Computed values

r²SCAN run on monoclinic As3Bi4S in Pm finished: plasma frequency anisotropy ω_p,mid/ω_p,max along the principal axes = 0.95, solar-weighted absorptance of a planar surface = 30 %, T_vis (daylight, 10 nm thick film) = 8 %, Q_LSP (−ε′/ε″) at 633 nm = 0.29, reflectance at 633 nm = 74 %, 633 nm reflectivity contrast between light polarizations = 5 points
r2SCAN, with independent particles run on tetragonal CuSb2Tb in P4/nmm finished: imaginary refractive index k of the film at 193 nm = 2.36, film refractive index at 193 nm = 1.39, thickness needed to block 193 nm light to OD 3 = 46 nm
r²SCAN run on orthorhombic BaCd2Pd in Cmcm, (041) facet finished: work function = 3.0 eV
r²SCAN run on Li2BaSi in Pmmn finished: shear modulus G = 16 GPa, elastic modulus (E) = 41 GPa
r²SCAN run on orthorhombic Er4Ge4K in Pnma, (110) facet finished: work function = 2.6 eV
r²SCAN run on monoclinic NiPr2 in C2/m, (20-1) facet finished: work function = 3.1 eV
HSE run on orthorhombic Ge2O5Sr in Pbam finished: calculated minimum direct energy gap = 4.27 eV, calculated electronic band gap E_g with SOC included = 4.21 eV, crystallographic density D_x = 5.62 g cm⁻³, formation energy with respect to competing phases = 59 meV per atom
Meep, on r2SCAN with the gap of HSE06 run on orthorhombic MgO5V2 in Cmcm finished: ER of the wire-grid polarizer (WGP) at 248 nm = 2.8 dB, 248 nm transmittance as a wire-grid polarizer = 88 %
r²SCAN run on rhombohedral Ba3O9Tm4 in R32 (remark: 4f levels left out) finished: calculated bandgap energy = 3.9 eV
HSE06 with independent particles run on stannite Cu2ZnSiTe4 in I-42m finished: HSE06 high-frequency dielectric constant in the independent-particle approximation = 8.78, absorption coefficient α at λ = 248 nm from the HSE06 band structure = 106.28 per μm
r2SCAN, quasi-harmonic to first order run on orthorhombic lithium orthogermanate in Cmcm finished: α_V/3 at 300 K (r2SCAN) = 14.5 ppm/°C, mean linear CTE (300–1000 K, r2SCAN) = 18.4 ppm/°C, thermodynamic Gruneisen parameter γ_th at T = 300 K from the r2SCAN meta-GGA = 1.22, constant-volume thermal pressure coefficient at 300 K from the r2SCAN functional = 3.69 MPa/K
HSE run on SrZnOSe in P63mc finished: calculated minimum direct energy gap = 3.26 eV
G₀W₀@r2SCAN run on Nb3S2 in I4/mmm finished: excited-electron lifetime at 2 eV from one-shot GW = 5.1 fs, inelastic mean free path (IMFP) of 2 eV electrons from G₀W₀ = 2.2 nm, inelastic mean free path (IMFP) of 5 eV electrons from G₀W₀ = 0.6 nm, inelastic lifetime τ of 2 eV holes in the G0W0 approximation = 7.5 fs, inelastic mean free path (IMFP) of 2 eV holes from G₀W₀ = 2.56 nm
r²SCAN run on orthorhombic CRe2SiTh in Cmcm finished: crystallographic density D_x = 13.20 g cm⁻³, formation energy with respect to competing phases = -29 meV per atom, cohesive energy (E_coh) = 7.19 eV/atom, total density of states (TDOS) at E_F = 0.52 per eV per atom
r²SCAN run on Pd5Au3 in C222 finished: calculated bandgap energy = 0.0 eV
Meep, on r2SCAN+rVV10 run on Sc3AsTe2 in C2/m finished: ER of the wire-grid polarizer (WGP) at 365 nm = 23.9 dB, 365 nm transmittance as a wire-grid polarizer = 68 %